r2SCAN meta-GGA predicts that the (010) facet of AlSiCN (Pmn21) has a surface energy of 2.3 J/m². r2SCAN meta-GGA predicts that the (3-1-21) facet of rhombohedral Zn2GeO4 has a surface energy of 1.1 J/m². r2SCAN meta-GGA predicts that the (331) facet of TiWCo6 (Fm-3m) has a surface energy of 2.9 J/m². r2SCAN meta-GGA gives the (121) surface of Ga4As2O9 (Pmna) a surface energy of 0.9 J/m².